LaCrOSe2 (C2/m)
functional: PBEsol+DMFT
max. long-lived d moment (PM state): 3.279 Bohr magnetons
maximum equal-time d-shell moment: 3.495 Bohr magnetons

Mg2SiO4 (Cmc21), W substituting for Si, substituted fraction x = 1/10
functional: r²SCAN+D3(BJ)
remark: doubtful: the run may have ended in a false, metastable or unconverged electronic or spin state
net spin magnetization integrated over the cell: 2 Bohr magnetons
largest atomic spin magnetic moment: 0.950 Bohr magnetons

Ba2Zn6In (P-3m1)
functional: PBEsol
average volume per atom: 22.0 Å³/atom

α-CuGaO2, S substituting for O, doped with 12.5% sulfur
functional: HSE06
lattice parameter a: 3.058 Å
c: 17.68 Å
mean distance between the dopant and its 4 nearest neighbours: 2.175 Å
ΔV/V (per-atom volumes): 8.704 %

TaMo4Si3 (C2/c), neutral Mo monovacancy, 32-atom supercell
functional: r2SCAN
average outward displacement of the defect's nearest neighbors: -0.026 Å
greatest distance moved by any host atom: 0.166 Å

Ca2HgI4 (R-3m)
functional: LDA
remark: doubtful: it includes the strain energy of another functional's geometry
ΔHf: -1.62 eV per atom

HfZrAsP (R3m), (11-20) facet, 7.3 Å thick film
functional: LDA
remark: doubtful: it includes the strain energy of another functional's geometry
surface energy σ: 2.00 J m⁻²

Mg5AgZn2 (Fmmm), Al substituting for Zn, substituted fraction x = 1/8
functional: AM05
remark: doubtful: it includes the strain energy of another functional's geometry
substitutional energy: 0.45 eV